Formula, Space group, Functional, Remark, Result
tetragonal Nb1 O4 Sc1, No. 88, r²SCAN, -, density 5.091 g/cm³; mean distance to the nearest neighbour 1.932 Å; lattice constant a 5.006 Å; lattice constant c 10.51 Å; mean distance from Sc to its 8 nearest neighbours 2.231 Å
MgGePAs, I212121, HSE06, -, density 3.623 g/cm³; mean distance to the nearest neighbour 2.415 Å; lattice constant a 5.810 Å; lattice constant b 5.891 Å; lattice constant c 10.86 Å; mean distance from Ge to its 4 nearest neighbours 2.382 Å
monoclinic As3 Ba4 Hg2 P1, No. 8, HSE06, -, density 6.239 g/cm³; mean distance to the nearest neighbour 2.933 Å; lattice constant a 17.33 Å; lattice constant b 4.565 Å; lattice constant c 8.117 Å; β of the conventional cell 90.29 °
Mn3Fe6Co2Ni4, P-1, PBEsol, doubtful, density 9.151 g/cm³; mean distance to the nearest neighbour 2.428 Å; lattice constant a 4.223 Å; lattice constant b 4.224 Å; lattice constant c 10.11 Å; mean distance from Co to its 12 nearest neighbours 2.449 Å